DFT results

Q: What does DFT (PBE) give for La replacing Sr in cubic SrTiO3 (dopant: La, 25%) (remark: doubtful)?
A: The net μ_spin per cell is 0.266 μ_B and the max. atomic spin moment ms is 0.045 μ_B.

Task: estimate the DFT (PBE) result for a neutral Ge vacancy in SiGe (C2/c) (32-atom cell).
Answer: calculated occupied-unoccupied gap 0.000 eV

Q: What does DFT (PBEsol) give for O replacing N (next to 3 Sc and 3 Y) in YSc2N3 (P-3m1, #164) (1-in-12 replacement)?
A: The density of states within about 0.4 eV of the Fermi energy is 0.086 states/eV per atom.

Task: estimate the DFT (PBE) result for the (10-10) surface of Al2GaB3N3P3 (P31m, #157) (14.3 Å slab).
Answer: conduction band minimum below the vacuum level 3.57 eV